First-principles data

DFT-PBEsol gives a (100)-oriented surface of tetragonal AgCuO in P4322, tetragonal (4.4-Å-thick slab) a surface energy per unit area of 0.70 J/m2.
DFT-PBEsol gives the (110) surface of Fe4CoPt5 in P4/mmm (5.7 Å film) a surface energy per unit area of 2.57 J/m2.
PET-OMat-S (machine-learned potential) gives a (001)-oriented surface of galena (PbS) in Fm-3m, cubic (11.8-Å-thick slab) a surface energy per unit area of 0.13 J/m2.
DFT-PBEsol predicts that a (010)-oriented surface of orthorhombic LiSr2Ge3 in Pnnm, orthorhombic (11.7-Å-thick slab) has a surface energy per unit area of 0.42 J/m2.
SevenNet-l3i5 (machine-learned potential) predicts that a (11-20)-oriented surface of AlB2-type ZrB2 (9.4-Å-thick slab) has a surface energy per unit area of 2.42 J/m2.
DFT-PBEsol predicts that a (110)-oriented surface of zinc-blende GaN (6.4-Å-thick slab) (remark: doubtful: it includes the strain energy of another functional's geometry) has a surface energy per unit area of 1.94 J/m2.
DFT-PBEsol predicts that a (11-20)-oriented surface of trigonal ordered Ga0.5Al0.5N in P3m1, trigonal (7.9-Å-thick slab) has a surface energy per unit area of 2.13 J/m2.
PET-OMat-S (machine-learned potential) gives a (11-20)-oriented surface of rhombohedral Li2Zn in R3m, rhombohedral (5.7-Å-thick slab) a surface energy per unit area of 0.49 J/m2.